When the reaction Si$_{3}$H$_{8}$* → SiH$_{3}$SiH$_{2}$SiH$_{2}$* + H* on Si-terminated tetragonal WSi$_{2}$(112) precovered with 4.0 N(CH$_{3}$)$_{2}$ per nm² (surface cell area 1.24 nm²) is calculated with optB88-vdW//rev-vdW-DF2 (remark: not checked against measurements), the ΔE of reaction with adsorbates at infinite separation is -0.60 eV.
When the polar Pca2₁ phase of ZrO$_{2}$ with 6.25 cat.% La and F on 3.12% of anion sites (stress-free, one Zr$_{30}$La$_{2}$O$_{62}$F$_{2}$ SQS, homogeneous ferroelectric reversal along the tetragonal-mediated path) is calculated with HSE06 on r²SCAN+rVV10 geometries (remark: not checked against measurements), the ferroelectric switching energy barrier is 37.3 meV per formula unit.
When the S$_\text{Si}$-Te$_\text{Si}$ associate in diamond cubic Si [Fd$\bar{3}$m] (total magnetization (μB): 0 for q = +2, 1 for q = +1) is calculated with DFT-HSE06, the offset ΔQ of the potential energy curve minima for charge states +2 and +1 is 0.50 amu^½ Å and the maximum ionic displacement between the +2 and +1 charge states is 0.03 Å.
When cleavage on the (01-12) plane of Sb [R-3m] (A7 structure, cut between atomic planes 2.92 Å apart) is calculated with PBEsol on rescaled r²SCAN geometries (remark: not checked against measurements; may depend on the slab's thickness), the ideal work of separation to form two surfaces relaxed with (1×1) periodicity is 0.720 J m-2.
When the reaction Al(EtCp)I2* → Al(EtCp)I* + I* on Al-terminated Ni2Al3(10-11) is calculated with optB88-vdW//rev-vdW-DF2 (remark: the same calculation in rev-vdW-DF2 missed its lab check; an adsorbate's ring lies on the surface, and has nearly left its metal), the forward activation barrier from the adsorbed reactant is 0.04 eV.
When the C$_\text{N}$-S$_\text{N}$ associate in wurtzite AlN [P6$_{3}$mc] (net charge 0 e) is calculated with DFT-r2SCAN (remark: such values missed their lab check, which had only other elements), the Al 2p E$_{B}$(defective) − E$_{B}$(pristine) in the initial-state picture for an atom 1.3 Å from the defect centre is -0.42 eV, the Al 2p E$_{B}$(defective) − E$_{B}$(pristine) in the initial-state picture for an atom 2.1 Å from the defect centre is -0.52 eV, the mean initial-state Al 2p binding energy shift of 2 atoms at 2.7 Å from the defect centre, relative to the pristine crystal is 0.28 eV, the mean initial-state Al 2p binding energy shift of 2 atoms at 3.0 Å from the defect centre, relative to the pristine crystal is -0.73 eV, the Al 2p E$_{B}$(defective) − E$_{B}$(pristine) in the initial-state picture for an atom 3.7 Å from the defect centre is 0.38 eV and the Al 2p E$_{B}$(defective) − E$_{B}$(pristine) in the initial-state picture for an atom 4.3 Å from the defect centre is -0.03 eV.
When the reaction Si2H6(g) → SiH3* + SiH3* (dissociative adsorption) at the two atoms of one dimer (bare As and bare As) on clean InAs(001) beta2(2x4) (outermost-layer dimer, 2.96 nm² slab cell) is calculated with r²SCAN+rVV10 (remark: not checked against measurements), the E$_{ads}$ before reaction (negative = bound) is -0.38 eV and the reaction energy from separated reactants to product is 0.23 eV.
When an O atom (bonded to 3 In; to 4 In without the defect; 3.64 Å from the defect) at an O vacancy with one H 2.5 Å away (charge -1; as H on metal; the missing O was bonded to 3 In; the metals nearest to the vacant site are In at 1.7 Å, In at 2.0 Å, In at 2.5 Å, In at 3.3 Å and In at 4.0 Å) in amorphous-phase In$_{2}$O$_{3}$ is calculated with DFT-r2SCAN (remark: such values missed their lab check; a learned potential made the glass; it may ionize in a larger cell; metals trap two of the electrons, and in HSE06 such forms are almost never as stable as charge +1; the sign means little, as η is near 1), the ¹⁷O quadrupole coupling C_Q (eQV_zz/h) is 3.60 MHz and the quadrupolar asymmetry is 0.91.
We ran DFT-r2SCAN on a Si dangling bond with O_3 back-bonding and an added S, near the SiO$_{2}$-on-Si(110) interface (4.3 Å into the a-SiO$_{2}$ from interface 2) (remark: one site in one model; the site was built around H, so may be tight; a lower structure may be missing; not checked against measurements) and found that its sulfur binding energy (positive when bound, relative to the free atom) for a charge-conserving reaction at q = 0 is 3.66 eV, its binding energy E$_{b}$ with respect to a free S atom (E$_{F}$ at the Si VBM, E$_{b}$ > 0 if bound) is 3.12 eV, its E$_{b}$ vs. free S atom (E$_{F}$ at Si midgap, positive if bound) is 3.57 eV and its binding energy referenced to a single S atom in vacuum (n-type limit with E$_{F}$ at the Si CBM, positive for exothermic binding) is 4.11 eV.
When the etch step (*Ge)GeBr3 + H2O(g) → *GeH + GeBr3(OH)(g) (H2O breaking the last Ge-Ge back bond) on H-Ge(111) surface with each top Ge atom singly terminated (1.25 nm² surface cell) is calculated with r²SCAN+rVV10, the length of the newly formed Ge–H bond in the product is 1.54 Å.
We ran r²SCAN+rVV10 on a surface Zr atom (bonded to 6 O, and to S of the adsorbate; 1.3 Å below the adsorbate-free surface's top heavy atom) beside reacted BuSH (split into C4H9S (on Zr) and H (on O)) on clean m-ZrO$_{2}$($\bar{1}$11) (surface concentration Γ = 0.75 nm⁻²) (remark: other products may be lower) and found that its minimum bond distance r$_{min}$(Zr–O) is 2.07 Å, its largest bonded Zr–O distance is 2.27 Å and its zirconium–sulfur bond distance to the adsorbate is 2.61 Å.
We ran rev-vdW-DF2 on S_Se adjacent to V_Se in the same Se plane, free-standing 2H-WSe$_{2}$ single layer (remark: not checked against measurements) and found that its binding energy of the complex (neutral defects, positive if bound) is -0.01 eV.
When the reaction MoH2Cp2* → MoH2(cyclo[CCHCHCHCH])(Cp)* + H* on Si-terminated tetragonal MoSi2(112) precovered with 3.0 (Cp) per nm² (surface cell area 1.65 nm²) is calculated with harmonic transition-state theory on RPBE//rev-vdW-DF2 (remark: the search may have missed a lower arrangement of the layer; may be too fast, as any rise to the separated fragments isn't counted), the log10 of the probability of reaction per impinging gas molecule at 300 °C, provided the layer does not block it is -31.2.
When an O atom (neighbours Zn at 1.90 Å (which has 4 O), Zn at 2.01 Å (4 O), Zn at 2.03 Å (4 O), In at 2.29 Å (5 O); 3.36 Å from the defect) at an O vacancy (charge +2; the missing O was bonded to 2 In and 2 Zn; nearest metals In at 2.1 Å, Zn at 2.4 Å, In at 2.6 Å, Zn at 2.8 Å and Zn at 2.8 Å) in amorphous InGaZnO_x (In/Ga/Zn molar ratio 5/1/3) is calculated with LAK ΔSCF on r²SCAN geometries (remark: not checked against measurements; a learned potential made the glass; includes a lasting rearrangement of the glass; without the cell's charged background, about 0.2 eV higher per unit of positive charge), the O 1s binding energy relative to the average for oxygen in the defect-free film is -0.30 eV.
We ran r²SCAN+rVV10 on a supported Pt_5 cluster on W(110) with a half-monolayer (2×1) adlayer of O in 3-fold hollows (adsorption only, no surface reaction) (remark: this method missed its lab check; a larger cell may hold a lower, longer shape; rests on an intact structure that is metastable against reacting with the surface; the flat form may be barely stable, or a saddle; the flat form isn't level) and found that its energy of the heaped or upright form relative to the flat-lying form is 0.44 eV.
We ran HISS on an O vacancy with added F near the interface of monoclinic HfO2(001) on amorphous SiO2 (0.7 Å into the monoclinic HfO2 from interface 1) (remark: one site in one model; not checked against measurements) and found that its passivation reaction energy (negative if exothermic) exchanging atoms with F2 molecules (Fermi level at mid-gap of monoclinic HfO2) is -5.12 eV and its passivation reaction energy (negative if exothermic) from HF, releasing 1/2 H2 (Fermi level at mid-gap of monoclinic HfO2) is -2.08 eV.
We ran DFT-HSE06 on the Ba$_\text{Hf}$-Vac$_\text{O}$ associate in monoclinic HfO$_{2}$ [P2$_{1}$/c] (O site surrounded by 3 Hf atoms averaging 2.08 Å away, m$_{tot}$(q = +1) = 1 μB, m$_{tot}$(q = 0) = 0 μB) (remark: one charge is never the lowest (negative U); from an extrapolated curve; such values missed their lab check) and found that its reorganization energy in charge state +1, from the optimized geometry of charge state 0 is 1.03 eV and its Huang–Rhys factor S for relaxation in charge state +1 from the geometry of charge state 0 is 29.
We ran r²SCAN+rVV10 on the 4H-SiC(0001) surface with every top Si atom bearing one H, once 6.1 HCl/nm² have been adsorbed (0.98 nm² surface cell) (remark: a rebuilt layer, which a real surface needn't reach; from a provisional projection; on the hexagonally stacked one of this polytype's two terraces) and found that its ICOHP_avg,before of retained Si–C back bonds for surface Si that ends up bonded to 1 added H is -7.10 eV and its bond-averaged ICOHP for intact back bonds from surface Si with 1 added H to neighboring C, after modification is -7.10 eV.
We ran DFT-r2SCAN on the point defect Rh$_\text{Ce}$ in ceria (CeO$_{2}$) [Fm$\bar{3}$m] and found that its Bader charge on Rh for defect charge state q = +5 is 1.88 e, its Bader charge on Rh for defect charge state q = +4 is 1.71 e, its Bader charge on Rh for defect charge state q = +1 is 1.74 e, its Bader charge on Rh for defect charge state q = 0 is 1.64 e, its Bader charge on Rh for defect charge state q = -1 is 1.41 e and its Bader charge on Rh for defect charge state q = -3 is 0.80 e.
We ran PBE0-D3(BJ)/SMD//B3LYP-D4 on the aqueous cleavage of the Ge-Si bond of GeH2(SiH3)-SiH3 (a cluster model of SiGe) by F⁻ (4 further explicit waters, etchant at 1 mol/L, direct path with no adduct) (remark: this method missed its lab check) and found that its reactant-complex free energy at 25 °C, referenced to the free reactants is 22.3 kJ/mol, its Gibbs energy of the first transition state relative to the separated reactants (Ge-F forms, Ge-O forms and Ge-Si breaks, 25 °C) is 173.8 kJ/mol, its ΔG of the intermediate vs. separated reactants (bond broken, new group bound to the center, 25 °C) is 168.4 kJ/mol, its ΔG(TS2, Ge–F cleavage + H transfer) vs. separated reactants at 25 °C is 171.1 kJ/mol and its relative Gibbs energy of the post-reaction complex (25 °C, separated reactants as zero) is 55.0 kJ/mol.
We ran B3LYP-D4/C-PCM on TS2 (aqueous Si–Ge cleavage by HF$_{2}$⁻, Si(GeH$_{3}$)(OH)$_{2}$-GeH$_{3}$ cluster model of SiGe) (1 further explicit water, etchant at 1 mol/L, associative path; at this point: Si-Ge breaks) and found that its distance between the central Si and the leaving Ge is 3.060 Å and its imag. freq. (abs. value) is 85 1/cm.
When the rearrangement of Hf(NH$_{2}$)Cl$_{2}$* into Hf(HCl)(NH)Cl* on the Hf/N termination of HfN(100) is calculated with rev-vdW-DF2 (remark: this method puts whole depositions too far uphill), the ΔE of reaction with adsorbates at infinite separation is 2.15 eV.
When Ag on Ga's site in zinc-blende GaAs [F-43m] (in its lowest form at each charge) is calculated with DFT-HSE06, the ε(0/-1) − E$_{VBM}$ at ΔV/V = -1.5% (hydrostatic) is 0.274 eV, the ε(0/-1) − E$_{VBM}$ at ΔV/V = +1.5% (hydrostatic) is 0.270 eV, the charge transition level ε(0/-1) relative to the VBM at -2% biaxial strain in the (001) plane, most favorable defect orientation is 0.264 eV, the charge transition level ε(0/-1) relative to the VBM at +2% biaxial strain in the (001) plane, most favorable defect orientation is 0.097 eV and the defect level E(0/-1) − E$_{v}$ in the most stable orientation, uniaxially stressed along [110] to -1% strain is 0.192 eV.
We ran rev-vdW-DF2//r²SCAN+rVV10 on the reaction O-Ga(NMe2)2* + H2O → O-Ga(NMe2)(OH)* + HNMe2 (co-reactant's ligand exchange; following O-H* + Ga(NMe2)3 → O-Ga(NMe2)2* + HNMe2; the grafted Ga is bonded to one O and one OH of the surface) on hydroxylated (010) surface of β-Ga$_{2}$O$_{3}$ with terminal and bridging OH densities of 5.8 and 5.8 nm⁻², respectively (1.37 nm² surface cell) (remark: r2SCAN+rVV10 missed its lab check on barriers; a higher saddle may lie on the way; the saddle covers only a later part of the step) and found that its transition-state energy relative to the adsorbed state is 0.59 eV and its E$_{TS}$ − E(separated reactants) is -0.21 eV.